First-principles data

LuThAl₆ in No. 187, neutral B interstitial, relative to the pure elements, supercell of 24 atoms
functional: DFT (r2SCAN)
E_f: 1.2 eV

ordered W₀.₅Mo₀.₅S₂ in No. 187, neutral W on the Mo site, relative to the pure elements, supercell of 24 atoms
functional: PBE+D3(BJ)
E_f: 0.1 eV

GaAl₄P₄As in No. 8, neutral vacant Al site (site 4 of 4), relative to the pure elements, supercell of 30 atoms
functional: PBEsol+D3(BJ)
remark: doubtful: it includes the strain energy of another functional's geometry
E_f: 5.1 eV

Zr6CN3 in R3, neutral C-on-N antisite (site 3 of 3), 30-atom cell, from the pure elements
functional: DFT (PBE)
E_f: 1.8 eV

ordered Sn₀.₇₅Ge₀.₂₅O₂ in No. 47, neutral vacant Sn site (site 2 of 3), relative to the pure elements, supercell of 24 atoms
functional: SevenNet-l3i5+D3(BJ) (machine-learned potential)
E_f: 12.2 eV

Ti in P6/mmm, neutral Ti vacancy (14-fold site), 36-atom cell, from the pure elements
functional: DFT (PBEsol)
E_f: 3.3 eV

ordered W₀.₅Mo₀.₅N in No. 194, neutral vacant N site, relative to the pure elements, supercell of 32 atoms
functional: PET-OMat-S (machine-learned potential)
E_f: 1.4 eV

ordered In₀.₂Ga₀.₈N in No. 82, neutral Ga self-interstitial, relative to the pure elements, supercell of 30 atoms
functional: DFT (PBEsol)
E_f: 6.9 eV